With r²SCAN, we obtain for Mg on Hf's site next to Si on Hf's site in HfZrO4 (Pc) (polar orthorhombic phase, Hf and Zr in alternate (001) planes, charge -2) (remark: such values missed their lab check) an initial-state O 1s binding-energy shift from the perfect crystal (one atom 3.2 Å from the defect's centre, the 2nd highest in value of 3 sorts there) of -0.70 eV, an initial-state O 1s binding-energy shift from the perfect crystal (one atom 3.2 Å from the defect's centre, the highest in value of 3 sorts there) of -0.45 eV, an initial-state O 1s binding-energy shift from the perfect crystal (one atom 3.8 Å from the defect's centre) of -0.67 eV, an initial-state O 1s binding-energy shift from the perfect crystal (one atom 3.9 Å from the defect's centre) of -0.92 eV, an initial-state O 1s binding-energy shift from the perfect crystal (one atom 4.0 Å from the defect's centre) of -0.64 eV and an initial-state O 1s binding-energy shift from the perfect crystal (one atom 4.4 Å from the defect's centre) of -0.54 eV. With r²SCAN, we obtain for O-site F next to Zr-site Sr in monoclinic O2Zr (charge -1, on the O site with 3 Zr at 2.05 to 2.16 Å) (remark: such values missed their lab check) an initial-state O 1s binding-energy shift from the perfect crystal (one atom 3.3 Å from the defect's centre) of -0.08 eV, an initial-state O 1s binding-energy shift from the perfect crystal (one atom 3.4 Å from the defect's centre) of -0.12 eV, an initial-state O 1s binding-energy shift from the perfect crystal (one atom 3.5 Å from the defect's centre, the lower in value of 2 sorts there) of -0.43 eV, an initial-state O 1s binding-energy shift from the perfect crystal (one atom 3.5 Å from the defect's centre, the higher in value of 2 sorts there) of -0.17 eV, an initial-state O 1s binding-energy shift from the perfect crystal (mean over 2 atoms 3.6 Å from the defect's centre) of -0.06 eV and an initial-state O 1s binding-energy shift from the perfect crystal (one atom 4.6 Å from the defect's centre) of -0.43 eV. Calculations on O-site C next to Hf-site Ta in monoclinic HfO2 (charge -1, on the O site with 4 Hf at 2.14 to 2.25 Å) with r²SCAN (remark: such values missed their lab check) yield an initial-state O 1s binding-energy shift from the perfect crystal (one atom 2.3 Å from the defect's centre, the 3rd highest in value of 3 sorts there) of -0.24 eV, an initial-state O 1s binding-energy shift from the perfect crystal (one atom 2.3 Å from the defect's centre, the 2nd highest in value of 3 sorts there) of -0.14 eV, an initial-state O 1s binding-energy shift from the perfect crystal (one atom 2.3 Å from the defect's centre, the highest in value of 3 sorts there) of 0.01 eV, an initial-state O 1s binding-energy shift from the perfect crystal (one atom 2.6 Å from the defect's centre) of 0.04 eV, an initial-state O 1s binding-energy shift from the perfect crystal (one atom 2.7 Å from the defect's centre) of -0.08 eV and an initial-state O 1s binding-energy shift from the perfect crystal (mean over 2 atoms 3.2 Å from the defect's centre) of -0.23 eV.